Computed values

r2SCAN run on aluminum indium sulfide (Al3InS6) (space group #8) finished: cell volume per atom = 25.6 A^3/atom
MS2 run on MgIn2Te4 (magnesium indium telluride) (space group #111) finished: cell volume per atom = 35.2 A^3/atom
r²SCAN+D3(BJ) run on F2 Ir2 S1 Se1 (space group #6) finished: cell volume per atom = 16.5 A^3/atom
HSE06 run on PtAl4Ge (space group P4/mmm) finished: cell volume per atom = 17.8 A^3/atom
r2SCAN run on palladium silicide (Pd3Si2) (space group #166) finished: cell volume per atom = 14.3 A^3/atom
PBEsol run on C2 Ge5 Si3 (space group #160) finished: cell volume per atom = 17.5 A^3/atom
r2SCAN run on C6 Nb1 Si4 Ti1 (space group #25) finished: cell volume per atom = 11.4 A^3/atom
HISS run on Ba-Ir-Ni-Cu compound BaIrNiCu (space group #160), +0.8% biaxial strain in the (0001) plane finished: cell volume per atom = 21.0 A^3/atom
MS1 run on Al4 As2 In1 N3 (space group #119) finished: cell volume per atom = 15.2 A^3/atom
PET-OMAD-S (machine-learned potential) run on SrCa2Ag2Zn (space group C2/m) finished: cell volume per atom = 25.4 A^3/atom
r²SCAN+D3(BJ) run on In4 S1 Se1 Te4 (space group #6) finished: cell volume per atom = 29.3 A^3/atom
r2SCAN run on SrAu6F8 (space group R-3) finished: cell volume per atom = 15.9 A^3/atom
HSE06 run on BaCaAg2Sn2 (space group C2) finished: cell volume per atom = 27.8 A^3/atom
HISS run on As1 N1 Sr6 (space group #12) finished: cell volume per atom = 40.3 A^3/atom
TM run on cesium thallium fluoride (Cs3TlF4) (space group #160), +2% biaxial strain in the (0001) plane finished: cell volume per atom = 25.7 A^3/atom
HSE06 run on potassium thallium gallium selenide (K2TlGaSe6) (space group #8) finished: cell volume per atom = 30.6 A^3/atom